Calculated properties

Sc₄InN₅(100) slab in C2/m, no. 12, film 9.2 angstroms in thickness by PBE => work function 3.13 eV
Sn₂GeSTe₂(11-20) slab in P3m1, no. 156, film 8.4 angstroms in thickness by PBEsol => electron affinity 4.05 eV
GaAlO₃(11-20) slab in R-3, no. 148, film 9.8 angstroms in thickness by MS2 => ionization energy 7.23 eV
lead bromide, isolated sheet by LDA => ionization energy 7.05 eV
Sn4S7Te in P3m1, Al substituting for Sn (site 4 of 4), 25% Al by rev-vdW-DF2 => density of states within about 0.4 eV of the Fermi level 0.326 states/eV per atom
SnCdSeTe in R3m, neutral Sn vacancy, 28-atom cell, from the pure elements by PBEsol => defect formation energy 0.64 eV
Co3Pt2Cu3 in P-4m2, Ag substituting for Pt (next to 8 Co and 4 Cu), 25% Ag by optB88-vdW => density of states within about 0.4 eV of the Fermi level 1.008 states/eV per atom, spin polarisation near the Fermi level -64.68 %, net spin moment of the cell 10.96 μB, largest spin moment on one atom 1.652 μB
InGa₃Sb₃As in Amm2, no. 38 by PET-MAD-S 1.6 (machine-learned potential) => volume 28.9 Å³/atom
SrCa2F6 in Immm, (110) surface, 9.8 Å film by PBE => ionization energy 7.85 eV
LuZrAu₄(100) slab in C2/m, no. 12, film 13.3 angstroms in thickness by PBE => mean distance to the nearest neighbour 2.924 Å, distance between the film's outermost nuclei 11.87 Å, shortest distance between two atoms 2.863 Å
paratellurite (tellurium dioxide), neutral Te vacancy defect (Vac_{Te}), 24-atom supercell, O-rich conditions by PBEsol => defect formation energy 1.97 eV
B1 magnesium selenide(110) slab, film 5.8 angstroms in thickness by LAK => ionization energy 4.81 eV